Calculated properties

[an optimally tuned hybrid (PBE-based, with a spin-orbit correction)] pyrochlore O₇Ti₂Y₂: min. direct gap minus Eg (optimally tuned hybrid DFT) = 0.00 eV
[an optimally tuned hybrid (PBE-based, with a spin-orbit correction)] Na4Sn3S8 [C2/c]: min. direct gap minus Eg (optimally tuned hybrid DFT) = 0.10 eV
[an optimally tuned hybrid (PBE-based, with a spin-orbit correction)] B1 OZn: min. direct gap minus Eg (optimally tuned hybrid DFT) = 1.21 eV
[an optimally tuned hybrid (PBE-based, with a spin-orbit correction)] CdGeN2 [Pna21]: min. direct gap minus Eg (optimally tuned hybrid DFT) = 0.00 eV
[an optimally tuned hybrid (PBE-based, with a spin-orbit correction)] fergusonite LuNbO₄: min. direct gap minus Eg (optimally tuned hybrid DFT) = 0.13 eV
[an optimally tuned hybrid (PBE-based, with a spin-orbit correction)] La2Be2GeO7 [P-421m]: min. direct gap minus Eg (optimally tuned hybrid DFT) = 0.00 eV
[an optimally tuned hybrid (PBE-based, with a spin-orbit correction)] AgGaSe₄Zn₂ [I4̄2m, No. 121]: min. direct gap minus Eg (optimally tuned hybrid DFT) = 0.00 eV
[an optimally tuned hybrid (PBE-based, with a spin-orbit correction)] Mg₃N₄W [Pmn2₁, No. 31]: min. direct gap minus Eg (optimally tuned hybrid DFT) = 0.11 eV
[an optimally tuned hybrid (PBE-based, with a spin-orbit correction)] CuFSSr [P4/nmm, No. 129]: min. direct gap minus Eg (optimally tuned hybrid DFT) = 0.00 eV
[an optimally tuned hybrid (PBE-based, with a spin-orbit correction)] Bi2Zr4O11 [C2/c]: min. direct gap minus Eg (optimally tuned hybrid DFT) = 0.20 eV
[an optimally tuned hybrid (PBE-based, with a spin-orbit correction)] Zn3P2S8 [I-4m2]: min. direct gap minus Eg (optimally tuned hybrid DFT) = 0.07 eV
[an optimally tuned hybrid (PBE-based, with a spin-orbit correction)] AsB₂P [I4̄2d, No. 122]: min. direct gap minus Eg (optimally tuned hybrid DFT) = 0.19 eV
[an optimally tuned hybrid (PBE-based)] Li4OCl2 [I4/mmm]: min. direct gap minus Eg (optimally tuned hybrid DFT) = 0.41 eV, tuned fraction of short-range exact exchange = 33.8 %, Wannier function spread (tuning orbital) = 3.75 Å²
[an optimally tuned hybrid (PBE-based, with a spin-orbit correction)] BaZnO2 [P3121]: min. direct gap minus Eg (optimally tuned hybrid DFT) = 0.02 eV
[an optimally tuned hybrid (PBE-based, with a spin-orbit correction)] perovskite NaO₃Sb: min. direct gap minus Eg (optimally tuned hybrid DFT) = 0.00 eV
[an optimally tuned hybrid (PBE-based, with a spin-orbit correction)] Li₂Nb₄O₁₁ [C2/c, No. 15]: min. direct gap minus Eg (optimally tuned hybrid DFT) = 0.25 eV
[an optimally tuned hybrid (PBE-based)] P4O8 [C2/c]: min. direct gap minus Eg (optimally tuned hybrid DFT) = 0.02 eV, tuned fraction of short-range exact exchange = 44.2 %, Wannier function spread (tuning orbital) = 1.86 Å²
[an optimally tuned hybrid (PBE-based)] protoenstatite (MgO₃Si): min. direct gap minus Eg (optimally tuned hybrid DFT) = 0.00 eV, tuned fraction of short-range exact exchange = 37.8 %, Wannier function spread (tuning orbital) = 0.83 Å²
[an optimally tuned hybrid (PBE-based, with a spin-orbit correction)] As₂CdK₄ [R3̄m, No. 166]: min. direct gap minus Eg (optimally tuned hybrid DFT) = 0.01 eV
[an optimally tuned hybrid (PBE-based, with a spin-orbit correction)] AlLuO₃ [P6₃cm, No. 185]: min. direct gap minus Eg (optimally tuned hybrid DFT) = 0.00 eV
[an optimally tuned hybrid (PBE-based, with a spin-orbit correction)] bytízite (Cu₃SbSe₃): min. direct gap minus Eg (optimally tuned hybrid DFT) = 0.20 eV
[an optimally tuned hybrid (PBE-based, with a spin-orbit correction)] ordered Mg₀.₂₅Hg₀.₇₅S [P4̄3m, No. 215]: min. direct gap minus Eg (optimally tuned hybrid DFT) = 0.00 eV
[an optimally tuned hybrid (PBE-based, with a spin-orbit correction)] stannite Cu₂GeS₄Zn: min. direct gap minus Eg (optimally tuned hybrid DFT) = 0.00 eV
[an optimally tuned hybrid (PBE-based)] Al₂CaO₄ [P2₁/m, No. 11]: min. direct gap minus Eg (optimally tuned hybrid DFT) = 0.00 eV, tuned fraction of short-range exact exchange = 33.6 %, Wannier function spread (tuning orbital) = 0.96 Å²
[an optimally tuned hybrid (PBE-based, with a spin-orbit correction)] Ti3SnO8 [Immm]: min. direct gap minus Eg (optimally tuned hybrid DFT) = 0.00 eV
[an optimally tuned hybrid (PBE-based, with a spin-orbit correction)] CN₆Si₄Y₂ [P2₁/c, No. 14]: min. direct gap minus Eg (optimally tuned hybrid DFT) = 0.03 eV
[an optimally tuned hybrid (PBE-based, with a spin-orbit correction)] AlSiTe [R3̄m, No. 166]: min. direct gap minus Eg (optimally tuned hybrid DFT) = 0.27 eV
[an optimally tuned hybrid (PBE-based, with a spin-orbit correction)] CdMg₂S₃ [Fdd2, No. 43]: min. direct gap minus Eg (optimally tuned hybrid DFT) = 0.00 eV
[an optimally tuned hybrid (PBE-based, with a spin-orbit correction)] CdInF5 [C2/c]: min. direct gap minus Eg (optimally tuned hybrid DFT) = 0.00 eV
[an optimally tuned hybrid (PBE-based)] Ruddlesden-Popper Ca₃O₇Ti₂: min. direct gap minus Eg (optimally tuned hybrid DFT) = 0.04 eV, tuned fraction of short-range exact exchange = 25.6 %, Wannier function spread (tuning orbital) = 1.18 Å²
[an optimally tuned hybrid (PBE-based, with a spin-orbit correction)] chalcopyrite GaLiTe₂: min. direct gap minus Eg (optimally tuned hybrid DFT) = 0.42 eV
[an optimally tuned hybrid (PBE-based, with a spin-orbit correction)] AgPS [Pnma, No. 62]: min. direct gap minus Eg (optimally tuned hybrid DFT) = 0.16 eV